When monoclinic As2O3 (arsenic trioxide) [#4] is calculated with r2SCAN, the ion-clamped dielectric constant (r²SCAN) is 3.71.

We ran r²SCAN+U on the (10-14) surface of NiGeO3 [R-3] and found that its surface energy is 1.34 J/m^2.

We ran r2SCAN on orthorhombic RuIr2 intermetallic [#71] and found that its mean formation energy of a set of vacancies is 2.26 eV.

When Cd7ZnNHTe8 [P1] is calculated with r²SCAN+rVV10, the heat of formation is -0.38 eV per atom.

When a (201)-oriented surface of tetragonal strontium palladium silicide SrPd4Si2 [#136] is calculated with r2SCAN, the surface energy is 1.19 J/m^2.

When monoclinic Mg8Tl intermetallic [#12] is calculated with r2SCAN, the calculated density is 3.27 g cm⁻³, the decomposition energy ΔEd (compound minus competing phases) is 8 meV per atom, the E_coh is 1.77 eV per atom and the N(EF) is 0.38 per eV per atom.

We ran r2SCAN on Zr6AuIn [Pm-3] and found that its net spin moment is 0.00 Bohr magnetons per atom.

We ran r2SCAN on a (110)-oriented surface of tetragonal TaNb4W4 intermetallic [#139] and found that its vacuum work function is 4.64 eV.

When a (121)-oriented surface of tetragonal Co4Cd intermetallic [#87] is calculated with RPBE, the RPBE ΔE_ads(*H) is -0.31 eV, the RPBE Ead(OH) is -0.27 eV and the RPBE adsorption energy of H relative to that of OH is -0.04 eV.

We ran r²SCAN+rVV10 on a (100)-oriented surface of cubic Dy1 K1 O6 Sr1 W1 [#216] (remark: the crystal distorts in a learned potential; 4f levels left out) and found that its semi-local DFT electron affinity (EA) is 1.58 eV and its ionisation energy I at the semilocal level is 4.55 eV.

When orthorhombic lutetium iron germanide Lu3Fe4Ge4 [#71] is calculated with r2SCAN, the net spin moment is 0.00 Bohr magnetons per atom.

We ran r²SCAN+rVV10 on orthorhombic Ga1 Mg2 N4 P1 [#31] and found that its net spin moment is 0.00 Bohr magnetons per atom.

When hexagonal P3 Sc4 Te1 [#194] is calculated with r²SCAN+rVV10, the V/N is 20.1 Å3/atom.

We ran r2SCAN on tetragonal Ag2 Be1 Si1 Te4 [#82] and found that its compression modulus is 50 GPa.

When a (105)-oriented surface of tetragonal silver cadmium indium sulfide Ag2CdIn2S5 [#122] is calculated with r2SCAN, the surface energy is 0.50 J/m^2.

When LiMgPd2Al2 [P-3m1] is calculated with r2SCAN, the calculated density is 5.64 g cm⁻³, the decomposition energy ΔEd (compound minus competing phases) is -12 meV per atom, the E_coh is 3.82 eV per atom and the N(EF) is 0.24 per eV per atom.